Simulation summary

The (211) face of inverse perovskite La3InN was studied in r2SCAN+rVV10, where its E_surf equals 1.19 J/m2.
PaReO6 in Fd-3m was studied in r²SCAN, where its total magnetic moment per atom equals 0.00 μB per atom.